Computed values

Within RPBE//rev-vdW-DF2, CCF* → CF* + C* on Ir(111) (remark: not checked against measurements) is found to have a reaction energy for separately adsorbed reactants and products of -0.94 eV. the reaction Al(acac)(CH3)* → Al(acac)* + CH3* on Al/Rh-terminated RhAl(110) (acac: acetylacetonate) was studied in r2SCAN+rVV10//rev-vdW-DF2 (remark: this method puts whole depositions too far uphill), where its reaction energy for separately adsorbed reactants and products equals 0.24 eV.